Simulation summary

With r²SCAN, we obtain for tetragonal NiIrMn$_{6}$ [P4/mmm, no. 123] (remark: doubtful) an average DOS within approximately ±0.2 eV of the Fermi level of 0.949 states/eV per atom, a near-E$_{F}$ spin polarization of -4.79 % and a maximum local spin moment of 2.920 μ_B.

With rSCAN, we obtain for monoclinic Ga$_{3}$Ir$_{2}$La$_{2}$Sb$_{3}$ [Cm, no. 8] (biaxially strained by +1% in the (001) plane) an average DOS within approximately ±0.2 eV of the Fermi level of 0.316 states/eV per atom.

In experiments on Pt (Fm-3m), the shear modulus is 64.1 GPa, the Young's modulus is 171 GPa (298 K, commercially pure), the C11 is 346.7 GPa (fcc, 298 K) and the C12 is 250.7 GPa (cubic, single crystal). Calculations on face-centered cubic platinum with GGA-PBE yield an average DOS within approximately ±0.2 eV of the Fermi level of 1.880 states/eV per atom, an average electron speed at the Fermi level of 4.061 10⁵ m/s, a modulus of rigidity (Hill average) of 62.97 GPa, a Hill Young's modulus E$_{H}$ of 174.7 GPa, an elastic stiffness coefficient c$_{11}$ of 323.3 GPa and an elastic stiffness coefficient c$_{12}$ of 224.7 GPa.

With r²SCAN, we obtain for orthorhombic Ru$_{5}$Mo$_{3}$ [Pmm2, no. 25] (+3% equibiaxial strain in (001), other strain components zero) an average DOS within approximately ±0.2 eV of the Fermi level of 1.037 states/eV per atom, a strain-induced change in total energy of 50.76 meV atom⁻¹ and a direction-averaged in-plane stress σ$_{ip}$ (positive for tension) of 18.00 GPa.

With GGA-PBEsol, we obtain for tetragonal RuSrBaO$_{4}$ [I4mm, no. 107] (biaxially strained by -3% in the (001) plane) an average DOS within approximately ±0.2 eV of the Fermi level of 0.418 states/eV per atom, a strain-induced change in total energy of 29.10 meV atom⁻¹ and a direction-averaged in-plane stress σ$_{ip}$ (positive for tension) of -11.94 GPa.

With GGA-PBEsol, we obtain for trigonal GaInNSb [P3m1, no. 156] (constrained to the InAlNSb lattice) an average DOS within approximately ±0.2 eV of the Fermi level of 0.213 states/eV per atom.

Calculations on hexagonal OsHfSi [P$\bar{6}$2m, no. 189] (+2.4% strain applied along the [11$\bar{2}$0] axis) with r²SCAN (remark: doubtful: the average over energy may be far from the value at the Fermi level itself, and can even change the other way) yield an average DOS within approximately ±0.2 eV of the Fermi level of 0.415 states/eV per atom.

With GGA-PBE, we obtain for cubic CuAl [Pm$\bar{3}$m, no. 221] an average DOS within approximately ±0.2 eV of the Fermi level of 0.347 states/eV per atom, an average electron speed at the Fermi level of 9.032 10⁵ m/s and a relative energy vs. the P$\bar{1}$ polymorph of 66.90 meV atom⁻¹.

Calculations on monoclinic ReMoSe$_{4}$ [Cm, no. 8] (-3.6% axial strain along [100] at fixed cross-section) with SCAN yield an average DOS within approximately ±0.2 eV of the Fermi level of 0.397 states/eV per atom.

Calculations on cubic Co$_{4}$MoTi [F$\bar{4}$3m, no. 216] (+1.5% strain applied along the [111] axis) with optB88-vdW yield an average DOS within approximately ±0.2 eV of the Fermi level of 1.766 states/eV per atom.

Calculations on monoclinic Mo$_{3}$Ni [P2/m, no. 10] with AM05 yield an average DOS within approximately ±0.2 eV of the Fermi level of 0.900 states/eV per atom and an average electron speed at the Fermi level of 3.479 10⁵ m/s.

Calculations on rhombohedral ScBN$_{2}$ [R$\bar{3}$m, no. 166] with rev-vdW-DF2 yield an average DOS within approximately ±0.2 eV of the Fermi level of 0.015 states/eV per atom.

Calculations on cubic molybdenum mononitride (MoN) [F$\bar{4}$3m, no. 216] with optB88-vdW yield an average DOS within approximately ±0.2 eV of the Fermi level of 1.044 states/eV per atom and an average electron speed at the Fermi level of 3.840 10⁵ m/s.

Calculations on HfSnO2Te2 [Cmmm] (at 16 GPa) with GGA-PBEsol yield an average DOS within approximately ±0.2 eV of the Fermi level of 0.232 states/eV per atom.

Calculations on Co2HfSi2 [I4/mmm] (-1.6% biaxial strain in the (001) plane) with GGA-PBEsol yield an average DOS within approximately ±0.2 eV of the Fermi level of 0.441 states/eV per atom, a strain-induced change in total energy of 8.193 meV atom⁻¹ and a direction-averaged in-plane stress σ$_{ip}$ (positive for tension) of -6.393 GPa.

With TPSS, we obtain for K2TaCl6 [Fm-3m] (at 2 GPa) an average DOS within approximately ±0.2 eV of the Fermi level of 0.704 states/eV per atom.

Calculations on hexagonal WTaSe$_{2}$Te$_{2}$ [P$\bar{6}$m2, no. 187] with SCAN yield an average DOS within approximately ±0.2 eV of the Fermi level of 0.538 states/eV per atom.

Calculations on MoWTi₂C₄ [C2/m] (+3% equibiaxial strain in (001)) with r²SCAN yield an average DOS within approximately ±0.2 eV of the Fermi level of 0.318 states/eV per atom, a strain-induced change in total energy of 36.94 meV atom⁻¹ and a direction-averaged in-plane stress σ$_{ip}$ (positive for tension) of 18.35 GPa.

Calculations on WN [P63mc] (-2.4% biaxial strain in the (0001) plane) with SCAN yield an average DOS within approximately ±0.2 eV of the Fermi level of 0.573 states/eV per atom, an average electron speed at the Fermi level of 4.594 10⁵ m/s, a strain-induced change in total energy of 23.54 meV atom⁻¹ and a direction-averaged in-plane stress σ$_{ip}$ (positive for tension) of -13.11 GPa.

Calculations on CuAgCl2 [P4/mmm] (on the lattice of NaAgCl2) with LDA+SOC (remark: doubtful) yield an average DOS within approximately ±0.2 eV of the Fermi level of 0.061 states/eV per atom.

With vdW-DF, we obtain for hexagonal Ga$_{6}$PtIr [P$\bar{6}$m2, no. 187] (4 GPa) an average DOS within approximately ±0.2 eV of the Fermi level of 0.360 states/eV per atom.

With PW91, we obtain for Au2HgInSn [P-6m2] an average DOS within approximately ±0.2 eV of the Fermi level of 0.382 states/eV per atom.

Calculations on monoclinic Pd$_{2}$Pt$_{2}$GeSi$_{3}$ [Pm, no. 6] (biaxially strained by -4.5% in the (001) plane) with SCAN yield an average DOS within approximately ±0.2 eV of the Fermi level of 0.286 states/eV per atom.

With SCAN, we obtain for hexagonal Pb$_{3}$Mg [P$\bar{6}$m2, no. 187] an average DOS within approximately ±0.2 eV of the Fermi level of 0.475 states/eV per atom and an average electron speed at the Fermi level of 10.97 10⁵ m/s.